CdSnO3 in R-3c (+2% biaxial strain in the (0001) plane) was studied in LAK, where its median energy of the optical transitions equals 8.617 eV.
Within DFT-PBEsol, monoclinic silver niobate (AgNbO$_3$) in C2/m, monoclinic is found to have a median energy of the optical transitions of 5.970 eV.
orthorhombic ordered ZnSe$_{0.125}$Te$_{0.875}$ in Pmm2, orthorhombic ([100], [001] shear strain component = +3.6%) was studied in DFT (LDA), where its median energy of the optical transitions equals 4.263 eV.
cyclohexasulfur (sulfur) ((11$\bar{2}$0) biaxial strain, ε = -0.75%) was studied in rev-vdW-DF2, where its median energy of the optical transitions equals 4.744 eV, its energy relative to the unstrained cell equals 0.325 meV/atom and its mean in-plane stress, positive in tension equals -0.231 GPa.
Within optPBE-vdW, lonsdaleite silicon is found to have a median energy of the optical transitions of 3.818 eV and an energy relative to the P43212 structure of -175.9 meV/atom.
K2AuCuTe2 in C2/m was studied in HSE06+BSE, where its median energy of the optical transitions equals 3.600 eV.
monoclinic Ga$_6$As$_3$P$_2$Sb in Cm, monoclinic was studied in TASK, where its median energy of the optical transitions equals 4.237 eV.
Within SCAN, Ca2MgSi2O7 in P-421m is found to have a median energy of the optical transitions of 11.89 eV.